Calculated properties

Calculations on an O atom (in C3H7O; bonded to C, and to Hf of the surface) of the adsorbed product of the step Ti(OiPr)4 → Ti(OiPr)3* + OiPr* on clean monoclinic HfO2(-111) surface (adsorption density 0.76 nm⁻²) with r²SCAN+rVV10 (remark: the product may have lower forms) yield a bond length O-C of 1.40 Å, a bond length O-Hf (to the surface) of 1.98 Å and a height above the adsorbate-free surface's top heavy atom of 1.2 Å.